Crystal; Symmetry; Case; Functional; Remark; Result
ditantalum silicide; I4/mcm; point defect Co_Ta, 1 of 16 replaced; r2SCAN meta-GGA; -; "lattice constant a 6.132 Å; lattice constant c 5.025 Å; mean distance from the doped site to its 15 nearest neighbours 2.983 Å; change in volume per atom -1.647 %"
Ru₆ZrSc₅; Immm; (001) face, 6.7 Å thick layer; GGA-PBEsol; -; density of states within about 0.2 eV of the Fermi level 1.151 states/eV per atom
PtTa; Pmma; (100) face, 16.1 Å thick layer; HSE06 hybrid DFT; -; density of states within about 0.2 eV of the Fermi level 0.478 states/eV per atom
PbMgS₂; R-3m; -; PET-OMat-S (machine-learned potential); -; "shear modulus (Hill average) 33.22 GPa; Young's modulus (Hill average) 84.55 GPa; elastic constant C11 96.36 GPa; elastic constant C12 39.16 GPa; elastic constant C13 43.68 GPa; elastic constant C33 114.3 GPa"
In₂SrBa₂AsP₃; Cm; -; r2SCAN meta-GGA; -; volume 28.9 Å³ per atom
Ag₃Pt; Pm-3m; (311) face, 4.8 Å thick layer; HSE06 hybrid DFT; doubtful; density of states within about 0.2 eV of the Fermi level 0.242 states/eV per atom
BeNaP; P6₃/mmc; neutral point defect Na_Be, vs. pure elements, 54 atoms/cell; GGA-PBEsol; -; defect formation energy 2.47 eV
WMoS4; Pc; sheet, 2 layers; MS-PBEl; -; mean electron mass 0.38 electron masses
ordered ZnCl₁.₅Br₀.₅; Pmm2; point defect Al_Zn (next to 2 Br and 2 Cl), 1 of 8 replaced; rVV10; -; substitution energy 0.81 eV
ZrHf₃N; Pm-3m; -; HSE06 hybrid DFT; -; calculated band gap 0.00 eV
AlV₂; I4/mmm; neutral point defect Bᵢ, 27-site supercell; HSE06 hybrid DFT; -; density of states within about 0.4 eV of the Fermi level 0.506 states/eV per atom
Rh₃Ir; Pm-3m; (111) face, 10.9 Å thick layer; r²SCAN+SOC; -; density of states within about 0.2 eV of the Fermi level 1.392 states/eV per atom
Ag₂AuBa₄; C2/m; (010) face, 12.0 Å thick layer; PET-OMAD-S (machine-learned potential); -; surface energy 0.39 J/m²
Bi₄ScMg₂Ba₂; C2/m; (001) face, 21.6 Å thick layer; r2SCAN meta-GGA; -; surface energy 0.46 J/m²
CsHSe; -; (100)-oriented film, roughly 10 angstroms thick, using the ordered phase's crystallographic axes, outermost cesium atoms replaced by rubidium; PBEsol+D3(BJ); -; electron affinity 1.24 eV
Ta₂Zr; Fd-3m; -; DFT-LDA; -; density of states within about 0.4 eV of the Fermi level 1.745 states/eV per atom
Cu₂TlKCl₄; I222; (010) face, 7.4 Å thick layer; r2SCAN meta-GGA; doubtful: the cells may differ in a second way, such as a distortion that only some of them made, so their differences needn't come from the stated change; electron affinity 3.20 eV
BaPt2Zn2; I4/mmm; (100) surface, 6.5 Å film; AM05; doubtful: it includes the strain energy of another functional's geometry; surface energy 1.19 J/m²
Cu₂Ni₅Ti; I4/mmm; (100) face, 3.6 Å thick layer; r2SCAN meta-GGA; -; work function 4.72 eV
Rb₅H₃Cl₂; C2/m; -; vdW-DF-cx; doubtful; hole mass (harmonic mean over directions) 3.175 m_e
Zn₃AsBr₂I; Pm; -; r2SCAN meta-GGA; -; "lattice constant a 6.703 Å; lattice constant b 4.157 Å; lattice constant c 7.341 Å"
Al₅InAs₅Sb; Cm; neutral point defect Hᵢ, vs. pure elements, 36 atoms/cell; HSE06 hybrid DFT; doubtful: it includes the strain energy of another functional's geometry; defect formation energy 1.73 eV
Rb2NaScBr6; I4/m; neutral Br vacancy (4-fold site), 30-atom cell; DD-RSH-CAM; -; "calculated widest gap near the Fermi level 3.625 eV; calculated gap between filled and empty levels 2.271 eV; net spin moment of the cell 1 μB; largest spin moment on one atom 0.758 μB"
ordered Ta₀.₅Nb₀.₅VO₅; P1; neutral point defect Vac_O (site 1 of 10), 28-site supercell; GGA-PBEsol; doubtful: it relaxed to a cell whose proportions differ from the given one's by over 8%; "net spin moment of the cell 2 μB; largest spin moment on one atom 0.700 μB"
Mo₂TaZrS₈; Pmm2; point defect W_Mo (site 1 of 2), 1 of 4 replaced; HSE06+D3(BJ); -; substitution energy 0.07 eV
ordered GaP₀.₆₂₅Sb₀.₃₇₅; Pm; neutral point defect Ga_P (site 4 of 5), 32-site supercell; r2SCAN meta-GGA; -; "mean outward shift of the defect site's first shell of neighbours 0.020 Å; largest shift of a host atom 0.147 Å"
Zn₃IrSc₄; P4/mmm; point defect W_Sc, 1 of 16 replaced; r2SCAN meta-GGA; -; density of states within about 0.4 eV of the Fermi level 0.547 states/eV per atom
GaIn₂AsSb₂; I-4m2; neutral point defect V_Sb, vs. pure elements, 30 atoms/cell; PET-OMAD-S (machine-learned potential); -; defect formation energy 1.99 eV
LaSrNaBr₆; P3; -; DD-RSH-CAM; -; "calculated widest gap near the Fermi level 6.457 eV; calculated gap between filled and empty levels 6.457 eV"
GaNbZr; P4/nmm; (100) face, 9.6 Å thick layer; HSE06 hybrid DFT; -; calculated band gap 0.00 eV
Mn₅V₄Nb; P4/mmm; (110) face, 4.1 Å thick layer; PBEsol+DMFT; -; "largest lasting moment of a d shell in the paramagnet 1.457 μB; largest instantaneous moment of a d shell 2.537 μB; mass enhancement of the quasiparticles 2.114"
Zn₂Ni₂Ge; P-3m1; -; MACE-MPA-0 (machine-learned potential); -; energy of formation -0.23 eV per atom